Simulation summary

cubic molybdenum [Im-3m], substitutional-interstitial Cl-H pair (Cl on the Mo site), 108-site supercell, 2.17 Å apart, sharing no host neighbours, H beside 3 Mo by r2SCAN → change in the relaxation volume on pairing 0.4 Å³, largest displacement of a host atom 0.08 Å, Bader charge of Cl -0.78 e, shortest Cl-Mo distance 2.40 Å, displacement of Cl off the lattice site 0.59 Å, Bader charge of H -0.44 e
Ru [P63/mmc], Cu-S pair (Cu on Ru's site and S on Ru's site), 96-site supercell, 4.81 Å apart, on lattice sites 4.27 Å apart, sharing no host neighbours by r2SCAN → change in the relaxation volume on pairing 0.3 Å³, largest displacement of a host atom 0.07 Å, Bader charge of Cu 0.06 e, shortest Cu-Ru distance 2.62 Å, displacement of Cu off the lattice site 0.03 Å, Bader charge of S -0.52 e